Simulation summary

When SnNiSb (space group F-43m) is calculated with r2SCAN+rVV10, the formation energy per atom is -0.1 eV atom⁻¹.
When Ti4C2SiSn (space group P-6m2) is calculated with PET-OMAD-S (machine-learned potential), the formation energy per atom is -0.9 eV atom⁻¹.
We ran TM on Pd4Si (space group Cmmm) and found that its formation energy per atom is -0.5 eV atom⁻¹.
When Ta2GaC (space group R3m) is calculated with vdW-DF2, the formation energy per atom is -0.4 eV atom⁻¹.
We ran DFT-r2SCAN on MgCu2Ga (space group P4/mmm) and found that its formation energy per atom is -0.1 eV atom⁻¹.
When HgTl2PbCl4 (space group C2/m) is calculated with DFT-PBEsol, the formation energy per atom is -0.9 eV atom⁻¹.
We ran DFT-HSE06 on GaAlIn2PAs3 (space group Pmm2) and found that its formation energy per atom is -0.4 eV atom⁻¹.
We ran RPA@r2SCAN on NiSiO3 (nickel metasilicate) (space group R-3) and found that its formation energy per atom is -2.2 eV atom⁻¹.
When Ti4BC3 (space group Cm) is calculated with RPA@r2SCAN, the formation energy per atom is -0.5 eV atom⁻¹.
We ran DFT-HSE06 on Nb3Sc2Zn (space group P4/mmm) and found that its formation energy per atom is 0.1 eV atom⁻¹.
We ran DFT-HSE06 on Cu4Bi (space group I4/m) and found that its formation energy per atom is 0.1 eV atom⁻¹.
When InGa3Sb4 (space group Pmm2) is calculated with DFT (LDA) (remark: doubtful: it includes the strain energy of another functional's geometry), the formation energy per atom is -0.1 eV atom⁻¹.
When Ti3Ir (space group Fm-3m) is calculated with DFT-r2SCAN (remark: doubtful: the cells may be in different spin or electronic states, so their differences needn't come from the stated change), the formation energy per atom is -0.6 eV atom⁻¹.
We ran r2SCAN+rVV10 on InIBr2 (space group Cm) (remark: doubtful: it includes the strain energy of another functional's geometry) and found that its formation energy per atom is -1.1 eV atom⁻¹.
When BaIrZnIn (space group R3m) is calculated with MS-B86bl (remark: doubtful: it includes the strain energy of another functional's geometry), the formation energy per atom is -0.2 eV atom⁻¹.
We ran DFT-PBEsol on YZnNiSn2 (space group I-4m2) and found that its formation energy per atom is -0.4 eV atom⁻¹.
When NaAsSe2 (space group R-3m) is calculated with vdW-DF-cx, the formation energy per atom is -0.6 eV atom⁻¹.
We ran PET-OMAD-S (machine-learned potential) on TiZrB4 (space group P6/mmm) and found that its formation energy per atom is -1.1 eV atom⁻¹.
When ScPd2Ga (space group P4/mmm) is calculated with PET-OMAD-S (machine-learned potential), the formation energy per atom is -0.8 eV atom⁻¹.
When Ag2ZnSiS4 (space group Pc) is calculated with PET-OMAD-S+D3(BJ) (machine-learned potential), the formation energy per atom is -0.6 eV atom⁻¹.
When CrSBr (space group Pmmn) is calculated with DFT-HSE06 (remark: doubtful: it includes the strain energy of another functional's geometry), the formation energy per atom is -1.1 eV atom⁻¹.
We ran SevenNet-l3i5 (machine-learned potential) on CaLaNb2O6 (space group R32) and found that its formation energy per atom is -2.7 eV atom⁻¹.
We ran DFT-r2SCAN on ScTa2Al4 (space group I4/mmm) and found that its formation energy per atom is -0.4 eV atom⁻¹.
We ran DFT-PBEsol on K3Lu3Se4S2 (space group C2/m) and found that its formation energy per atom is -1.7 eV atom⁻¹.
We ran LAK on Zr2CAs (space group P63/mmc) and found that its formation energy per atom is -1.0 eV atom⁻¹.
When BaHOBr (space group P6_3mc) is calculated with DFT (LDA), the formation energy per atom is -2.3 eV atom⁻¹.
When SrCaIr2Fe2Ge4 (space group C222) is calculated with DFT-HSE06, the formation energy per atom is -0.5 eV atom⁻¹.
When ZrTiCu (space group Imma) is calculated with DFT-HSE06 (remark: doubtful: it includes the strain energy of another functional's geometry), the formation energy per atom is 0.1 eV atom⁻¹.
We ran MS-B86bl on NaKHgTe (space group F-43m) and found that its formation energy per atom is -0.7 eV atom⁻¹.
We ran DFT-HSE06 on Ba2Sr2P2O (space group I4/mmm) and found that its formation energy per atom is -1.7 eV atom⁻¹.
When HfNbSe2Te2 (space group P-3m1) is calculated with DFT (LDA), the formation energy per atom is -0.8 eV atom⁻¹.
We ran DFT-HSE06 on In3Al2PSb4 (space group R3m) and found that its formation energy per atom is -0.3 eV atom⁻¹.